Within r2SCAN, T2-MgAl2C2 (P-3m1) is found to have a ∂E_g/∂p of 5.8 meV/GPa, a theoretical dE_g/d ln V of -0.81 eV, a theoretical a_V (lowest direct gap) of -1.59 eV and a bulk modulus (K) of 140 GPa.
LaAu2Ga3 (C2/m) was studied in r2SCAN, where its number of electrons in occupied 5d states per La atom equals 2.2, its mean energy of the filled lanthanum 5d states measured from the Fermi level equals -2.43 eV, its number of electrons in occupied 4f states per La atom equals 0.2, its mean energy of the filled lanthanum 4f states measured from the Fermi level equals -1.70 eV, its number of electrons in occupied 5d states per Au atom equals 9.5 and its mean energy of the filled gold 5d states measured from the Fermi level equals -5.29 eV.
CuPtSc (Cmcm) was studied in r2SCAN, where its wavelength at the reflectance minimum equals 420 nm and its reflectance at the dip equals 42 %.
Within r2SCAN, monoclinic NaSbS2 (C2/c) is found to have a splitting of the top two valence bands of 0.77 eV.
C13H19BO3 (P-1) was studied in r²SCAN+rVV10 shifted to the HSE06 gap, where its long-wavelength index of refraction equals 1.68, its electronic dielectric constant equals 2.81, its refractive index at a wavelength of 589 nm equals 1.71, its birefringence in the long-wavelength limit equals 0.225, its birefringence (λ = 589 nm) equals 0.254 and its Abbe number V_d equals 30.
YSeS (Immm) was studied in r²SCAN shifted to the HSE06 gap, where its theoretical blueshift of the absorption onset from the bandgap equals 0.73 eV, its absorption threshold for vertical transitions at α = 10 μm⁻¹ equals 3.39 eV, its α_direct at λ = 589 nm equals 1.2 per μm and its η_max of an ideal 0.5 μm thick solar cell (direct transitions only) equals 12.7 %.
Hf2In (P63/mmc) was studied in r2SCAN, where its mean Bader basin volume V_Bader of Hf equals 19.3 Å3 and its mean Bader basin volume V_Bader of In equals 26.1 Å3.
Within r2SCAN, Zn4ZrSc (Immm) is found to have an E_f of -0.4 eV/atom.
Within r²SCAN + SOC, Sc2ZrCo3 (P-3m1) is found to have a magnetic anisotropy energy density of 0.050 MJ/m³, a magneto-crystalline anisotropy energy E_MCA of 0.0098 meV per magnetic atom and a spin magnetisation of 0.17 T.
NiBO3 (R-3c) was studied in r²SCAN+U, where its magnitude of the B quadrupole coupling constant equals 2.71 MHz, its frequency of the uppermost B NQR line equals 1.36 MHz, its EFG V_zz (O) equals -10.4 ×10²¹ V/m², its O-site field-gradient asymmetry parameter equals 0.45, its magnitude of the O quadrupole coupling constant equals 6.42 MHz and its frequency of the uppermost O NQR line equals 1.85 MHz.
Within r²SCAN+U, Co8O16TeAs2 (P2_1/c) is found to have a net spin moment of 0.0 μB per atom.
V2HfPbO8 (P-3m1) was studied in r2SCAN, where its E_hull equals 29 meV/atom, its energy of cohesion equals 6.10 eV/atom, its ρ_calc equals 5.43 g/cm3 and its formation enthalpy with spin-orbit coupling equals -2.635 eV/atom.